Computed values

## third transition state in the aqueous cleavage of the Ti-O bond of Ti(OSiH3)2(OH)-OSiH3 (a cluster model of a silicate of Ti) by H2O2 (keeping its O-O bond), 3 further explicit waters, etchant at 1 mol/L, a path on which the metal first binds the new group; at this point: 2 H transfers
ωB97M-V/SMD//B3LYP-D4 results
Wiberg bond order (WBO) of the titanium–oxygen bond to the leaving group: 0.90
IAO charge on the central Ti atom: 1.47 e
IAO charge on the leaving O: -0.89 e

## the second transition state in the aqueous cleavage of the Ti-O bond of Ti(OH)3-OTi(OH)3 (a cluster model of TiO2) by F⁻, 1 further explicit water, etchant at 1 mol/L, a path on which the metal first binds the new group; at this point: Ti-O breaks
ωB97M-V/SMD//B3LYP-D4 results
Wiberg bond order (WBO) of the titanium–oxygen bond to the leaving group: 0.08
IAO charge on the central Ti atom: 1.54 e
IAO charge on the leaving O: -0.78 e